First-principles data

1. Sc3GaN (Pm-3m), dilute Si solute: DFT-r2SCAN (remark: it replaces Ga) heat of solution ΔH$_{sol}$ at the solubility limit 0.33 eV, solute relaxation volume -2.5 Å³ per solute atom
2. CsCl-type AlSc, dilute Te solute: DFT-r2SCAN (remark: it replaces Al) heat of solution ΔH$_{sol}$ at the solubility limit 2.48 eV, solute relaxation volume 11.4 Å³ per solute atom
3. AlCo$_{2}$Fe (Fm$\bar{3}$m), dilute Hf solute: DFT-r2SCAN (remark: it replaces Fe) heat of solution ΔH$_{sol}$ at the solubility limit 0.72 eV, solute relaxation volume 9.4 Å³ per solute atom, magnetic moment of the solute atom -0.2 Bohr magnetons
4. AlB2-type magnesium diboride (P6/mmm), dilute Al solute: DFT-r2SCAN (remark: it replaces Mg) heat of solution ΔH$_{sol}$ at the solubility limit 0.14 eV, solute relaxation volume -3.7 Å³ per solute atom
5. hP12-tungsten diboride, dilute Al solute: DFT-r2SCAN (remark: it replaces W) heat of solution ΔH$_{sol}$ at the solubility limit 0.99 eV, solute relaxation volume -0.8 Å³ per solute atom
6. alpha-CoSn$_{3}$, dilute Rh solute: DFT-r2SCAN (remark: it replaces Co) heat of solution ΔH$_{sol}$ at the solubility limit -0.18 eV, solute relaxation volume 2.3 Å³ per solute atom
7. B$_{4}$NbSc (Immm), dilute substitutional O on the B site (O$_\text{B}$): DFT-r2SCAN heat of solution ΔH$_{sol}$ at the solubility limit 5.88 eV, solute relaxation volume 5.5 Å³ per solute atom
8. Pt$_{2}$Sn$_{3}$ (P6$_{3}$/mmc), dilute Hf solute: DFT-r2SCAN (remark: it replaces Sn) heat of solution ΔH$_{sol}$ at the solubility limit 0.74 eV, solute relaxation volume -0.7 Å³ per solute atom
9. PdTa (P4/nmm), dilute Si solute: DFT-r2SCAN (remark: it replaces Ta) heat of solution ΔH$_{sol}$ at the solubility limit 1.30 eV, solute relaxation volume -5.9 Å³ per solute atom
10. CaGa$_{4}$ (C2/m), dilute Ta solute: DFT-r2SCAN (remark: it replaces Ga) heat of solution ΔH$_{sol}$ at the solubility limit 1.43 eV, solute relaxation volume 3.9 Å³ per solute atom
11. B2 FeCo (Pm-3m), dilute Cu solute: DFT-r2SCAN (remark: it replaces Fe) heat of solution ΔH$_{sol}$ at the solubility limit 0.40 eV, solute relaxation volume -1.5 Å³ per solute atom
12. stannite-type Cu2HgSnTe4, isolated Si solute atom: r²SCAN+rVV10 (remark: it replaces Sn) heat of solution ΔH$_{sol}$ at the solubility limit 0.10 eV, solute relaxation volume -17.8 Å³ per solute atom